Computed values

According to hybrid DFT (HSE06), TaPd2Ni in P4/mmm has a net magnetic moment μ of 0.3 μB/atom.
According to r²SCAN+SOC, In<sub>4</sub>GaP<sub>4</sub>Sb in Imm2, No. 44 has a mean atomic volume of 26 Å^3/atom.
According to AFQMC, ordered BeSe<sub>0.5</sub>S<sub>0.5</sub> in Cmmm, No. 65 has a cohesive energy E<sub>c</sub> of 4.264 eV per atom.
At the hybrid DFT (HSE06) level, ScCoFeGe<sub>2</sub> in I-4m2, No. 119 (ε<sub>biax</sub> = -2.25% in the (001) plane) shows a mean atomic volume of 14 Å^3/atom.
At the DFT (r2SCAN) level, Ag<sub>2</sub>AlBS<sub>4</sub> in I-4, No. 82 (ε<sub>biax</sub> = -1.5% in the (001) plane) shows a strain-induced change in total energy of 2.118 meV per atom and an average in-plane normal stress (+ tensile, − compressive) of -1.252 GPa.
According to MACE-MPA-0 (machine-learned potential), TiHfW2N4 in Pmm2 has a lowest zone-centre optic mode frequency (negative when imaginary) of 78.43 cm^-1.
At the DFT (PBEsol) level, MgYAuCu in F-43m, No. 216 shows a Debye temperature from elastic constants of 201.5 K.
According to PBEsol+DMFT, Ni<sub>3</sub>PdAg in C2/c, No. 15 has a largest local d moment surviving at long times in the paramagnet of 0.541 Bohr magnetons, a max. d-shell μ<sub>inst</sub> of 1.039 Bohr magnetons and a quasiparticle mass enhancement of 3.273.
At the DFT (r2SCAN) level, ScCuRhSi<sub>2</sub> in I-4m2, No. 119 shows a lowest zone-centre optic mode frequency (negative when imaginary) of 131.0 cm^-1.
According to DFT (r2SCAN), GeBiF<sub>5</sub> in C2/c, No. 15 has a mean atomic volume of 19 Å^3/atom.
At the DFT (PBEsol) level, Ta<sub>3</sub>Nb<sub>3</sub>As<sub>3</sub>SbP<sub>2</sub> in C2, No. 5 shows an isotropic aggregate V<sub>S</sub> of 3.115 km s⁻¹ and a Debye temperature from elastic constants of 400.4 K.
According to DFT (r2SCAN), B<sub>5</sub>N<sub>2</sub>P<sub>2</sub>Sb in R3m, No. 160 has a ρ<sub>calc</sub> of 4.174 g cm⁻³, a mean nearest-neighbor separation of 1.777 angstrom, a length of lattice vector a of 3.084 angstrom, a c lattice constant of 38.51 angstrom and an average distance from the B site to its first coordination shell of 1.831 angstrom.
At the DFT (PBEsol) level, NiVF<sub>6</sub> in R-3, No. 148 (remark: not the ground state) shows a lowest zone-centre optic mode frequency (negative when imaginary) of 113.2 cm^-1.
At the DD-PBE0 level, CsMgAuTe<sub>2</sub> in Cmme, No. 67 shows a computed band-gap energy of 3.2 eV.
According to SCAN+rVV10, SrSnPbTe3 in Imm2 has an effective mass of electrons of 0.12 mₑ.
According to DFT (r2SCAN), Tl<sub>2</sub>HfZrS<sub>4</sub>Cl<sub>2</sub> in Pm, No. 6 has a mean atomic volume of 27 Å^3/atom.
According to rVV10+SOC, InGa<sub>3</sub>PSb<sub>3</sub> in P3m1, No. 156 (+2% strain along the [0001] axis, no transverse cell relaxation) has a computed band-gap energy of 0.0 eV.
According to PET-OMat-S (machine-learned potential), Ti<sub>4</sub>IrAu in P4/mmm, No. 123 has a lowest zone-centre optic mode frequency (negative when imaginary) of 66.51 cm^-1.
At the r²SCAN+D3(BJ)-ATM level, Ba<sub>3</sub>SrAsBiO in Imm2, No. 44 shows a hole effective mass (harmonic mean over directions) of 0.280 mₑ and a mixing energy relative to Sr<sub>4</sub>AsBiO and Ba<sub>4</sub>AsBiO in the I4mm structure of -11.18 meV per atom.
According to WC, Ba<sub>2</sub>ScBiO<sub>6</sub> in R-3, No. 148 (ε<sub>biax</sub> = -2% in the (0001) plane) (remark: doubtful: the cell's symmetry or starting geometry may have kept it from a lower structure) has a computed band-gap energy of 2.1 eV.
According to hybrid DFT (HSE06), Cd3Zn2Se2S2Te in Imm2 has a computed band-gap energy of 1.4 eV.
According to SOGGA11, ordered TaMo<sub>0.5</sub>W<sub>1.5</sub> in Cmmm, No. 65 has a mean atomic volume of 17 Å^3/atom.
According to MACE-MPA-0 (machine-learned potential), V5RhZn2 in P-4m2 (remark: without LO-TO splitting) has a highest phonon wavenumber at q = 0 (without LO–TO splitting) of 210 cm^-1.
At the SevenNet-0 (machine-learned potential) level, Cr3Si in Fm-3m (-0.8% uniaxial strain along [001]) shows a lowest zone-centre optic mode frequency (negative when imaginary) of 64.30 cm^-1.
According to MS-PBEl, CaLaNb<sub>2</sub>O<sub>6</sub> in R32, No. 155 has a mean atomic volume of 13 Å^3/atom.
According to DFT (r2SCAN), AlB4N5 in I-4 (at 6 GPa) has a length of lattice vector a of 5.910 angstrom, a c lattice constant of 3.772 angstrom, a ρ<sub>calc</sub> of 3.535 g cm⁻³, a mean nearest-neighbor separation of 1.589 angstrom, a minimum first-shell coordination distance d<sub>min</sub> of N of 1.559 angstrom and a longest N bond length in the first coordination shell of 1.611 angstrom.
At the DFT (r2SCAN) level, chalcopyrite CuTlTe<sub>2</sub> (ε<sub>biax</sub> = -1.5% in the (001) plane) shows a length of lattice vector a of 6.212 angstrom, a c lattice constant of 12.88 angstrom, a ρ<sub>calc</sub> of 6.988 g cm⁻³, a mean nearest-neighbor separation of 2.651 angstrom, a minimum first-shell coordination distance d<sub>min</sub> of Te of 2.568 angstrom and a longest Te bond length in the first coordination shell of 2.568 angstrom.
At the DFT (r2SCAN) level, HfAgZn in P-6m2, No. 187 shows a basal-plane resistivity due to electron-phonon scattering at room temperature of 53.82 uOhm cm, a ρ<sub>ph</sub>(300 K) along c of 15.75 uOhm cm, an electron-phonon interaction constant lambda of 0.615 and a mean free path l<sub>e</sub> of conduction electrons at room temperature of 4.255 nm.
At the PBEsol+DMFT level, BNbO4 in F-43m shows a largest local d moment surviving at long times in the paramagnet of 0.000 Bohr magnetons and a max. d-shell μ<sub>inst</sub> of 1.413 Bohr magnetons.
According to DFT (r2SCAN), chalcopyrite-type CuPN<sub>2</sub> (+0.8% [001] uniaxial strain) (remark: without LO-TO splitting) has a highest phonon wavenumber at q = 0 (without LO–TO splitting) of 1022 cm^-1.
According to rev-vdW-DF2, ordered GaAs<sub>0.2</sub>Sb<sub>0.8</sub> in I-4m2, No. 119 (remark: doubtful: it includes the strain energy of another functional's geometry) has a formation energy from the elements of -0.1 eV per atom.
At the hybrid DFT (HSE06) level, MgPd<sub>2</sub>Ga in P4/mmm, No. 123 shows a lowest zone-centre optic mode frequency (negative when imaginary) of 107.0 cm^-1.